Simulation summary

AM05 run on 6H-SiC, initial space group P63mc, form 1 finished: structural energy difference relative to the R3m form = -0.04 meV/atom
MACE-MPA-0 (machine-learned potential) run on PbCdS₂ (P4/mmm, no. 123), in the SnCdS₂ lattice finished: elastic stiffness c44 = 19.17 GPa, ν (Hill average) = 0.317, longitudinal sound speed in the polycrystalline material = 3.932 km/s, v_t (polycrystal) = 2.037 km/s, θ_D from the mean sound velocity = 239.1 K
GGA-PBEsol run on Cr₃SnO₈ (C2/m, no. 12), under 6 GPa finished: length of lattice vector a = 8.782 Å, cell length b = 5.944 Å, c = 4.489 Å, crystal density = 5.706 g/cm^3, average nearest-neighbor distance = 1.885 Å, shortest center-to-vertex distance in the Sn coordination polyhedron = 2.010 Å
GGA-PBEsol run on Au₃Bi₂PS₆ (P3̄m1, no. 164) finished: V/N = 19.7 Å^3/atom
PET-OMAD-S (machine-learned potential) run on InGa₂AlSb₄ (R3m, no. 160), -1% equibiaxial strain in (112̄0) finished: V/N = 29.8 Å^3/atom
GGA-PBE run on GeC (Pm) finished: density of states within about 0.2 eV of the Fermi energy = 0.230 states/eV per atom
GGA-PBE run on Pb6SeS2Te3 (P31m) finished: V/N = 39.8 Å^3/atom
MACE-MPA-0 (machine-learned potential) run on VWSi4 (C2/m), +3% biaxial strain in the (001) plane, other dimensions held finished: strain energy = 41.29 meV/atom, mean in-plane stress σ_∥ (positive = tensile) = 15.49 GPa